With HSE06, we obtain for Al3 Ga2 Zr1 (001) (space group C2/c, monoclinic) (7.8 Å film) (remark: doubtful: it includes the strain energy of another functional's geometry) a γ_surf of 0.8 J/m^2.
Calculations on Au substituting for In (site 1 of 2) in monoclinic InVO4 (space group C2/m) (1 in 4) with PBEsol yield a substitution energy E_sub of 5.5 eV.